{"formula": "3-layer stack of α-In2Se3-type Ga2Se3 (fourfold side up) in AcBbA BaCcB CbAaC stacking", "case": "atomic planes listed from the bottom, A/B/C for anions and a/b/c for cations", "xc": "rev-vdW-DF2 with spin-orbit coupling", "remark": "not checked against measurements; rough, as the gap is nearly or fully closed", "average electrostatic potential at the atoms of layer 2 relative to those of layer 1 (layers numbered from the bottom) [mV]": 475.2, "average electrostatic potential at the atoms of layer 3 relative to those of layer 2 (layers numbered from the bottom) [mV]": 539.7}
{"formula": "6L WSe2 with AbA-BcB-CaC-AbA-CaC-BcB stacking", "case": "atomic planes listed from the bottom, A/B/C for anions and a/b/c for cations", "xc": "DFT (LDA)", "remark": "not checked against measurements", "average electrostatic potential at the atoms of layer 2 relative to those of layer 1 (layers numbered from the bottom) [mV]": -52.5, "average electrostatic potential at the atoms of layer 3 relative to those of layer 2 (layers numbered from the bottom) [mV]": -65.9, "average electrostatic potential at the atoms of layer 4 relative to those of layer 3 (layers numbered from the bottom) [mV]": -62.5, "average electrostatic potential at the atoms of layer 5 relative to those of layer 4 (layers numbered from the bottom) [mV]": 63.0, "average electrostatic potential at the atoms of layer 6 relative to those of layer 5 (layers numbered from the bottom) [mV]": 52.4}
{"formula": "MoSe2, 5 layers, AbA CaC AbA BcB CaC stacking", "case": "atomic planes listed from the bottom, A/B/C for anions and a/b/c for cations", "xc": "rev-vdW-DF2 with spin-orbit coupling", "remark": "not checked against measurements", "average electrostatic potential at the atoms of layer 2 relative to those of layer 1 (layers numbered from the bottom) [mV]": 61.0, "average electrostatic potential at the atoms of layer 3 relative to those of layer 2 (layers numbered from the bottom) [mV]": -52.5, "average electrostatic potential at the atoms of layer 4 relative to those of layer 3 (layers numbered from the bottom) [mV]": -54.7, "average electrostatic potential at the atoms of layer 5 relative to those of layer 4 (layers numbered from the bottom) [mV]": -63.1}
{"formula": "4-layer stack of WSi2N4 in AbBcBbA BcCaCcB CaAbAaC BcCaCcB stacking", "case": "atomic planes listed from the bottom, A/B/C for anions and a/b/c for cations", "xc": "optB86b-vdW", "remark": "not checked against measurements", "average electrostatic potential at the atoms of layer 2 relative to those of layer 1 (layers numbered from the bottom) [mV]": 142.2, "average electrostatic potential at the atoms of layer 3 relative to those of layer 2 (layers numbered from the bottom) [mV]": 137.9, "average electrostatic potential at the atoms of layer 4 relative to those of layer 3 (layers numbered from the bottom) [mV]": -138.9}
{"formula": "4-layer GaSe with AbbA BccB CaaC BccB stacking", "case": "atomic planes listed from the bottom, A/B/C for anions and a/b/c for cations", "xc": "r²SCAN+rVV10", "remark": "not checked against measurements", "average electrostatic potential at the atoms of layer 2 relative to those of layer 1 (layers numbered from the bottom) [mV]": -10.8, "electron transfer into layer 2 from the underlying layer 1 [×10¹² cm⁻²]": 0.60, "average electrostatic potential at the atoms of layer 3 relative to those of layer 2 (layers numbered from the bottom) [mV]": -18.3, "electron transfer into layer 3 from the underlying layer 2 [×10¹² cm⁻²]": 0.65, "average electrostatic potential at the atoms of layer 4 relative to those of layer 3 (layers numbered from the bottom) [mV]": 11.4, "electron transfer into layer 4 from the underlying layer 3 [×10¹² cm⁻²]": -0.61}
{"formula": "6-layer WS2 in AbA BcB AbA CaC AbA BcB stacking", "case": "atomic planes listed from the bottom, A/B/C for anions and a/b/c for cations", "xc": "rev-vdW-DF2 with spin-orbit coupling", "remark": "not checked against measurements", "average electrostatic potential at the atoms of layer 2 relative to those of layer 1 (layers numbered from the bottom) [mV]": -50.6, "average electrostatic potential at the atoms of layer 3 relative to those of layer 2 (layers numbered from the bottom) [mV]": 59.7, "average electrostatic potential at the atoms of layer 4 relative to those of layer 3 (layers numbered from the bottom) [mV]": 60.2, "average electrostatic potential at the atoms of layer 5 relative to those of layer 4 (layers numbered from the bottom) [mV]": -60.3, "average electrostatic potential at the atoms of layer 6 relative to those of layer 5 (layers numbered from the bottom) [mV]": -68.4}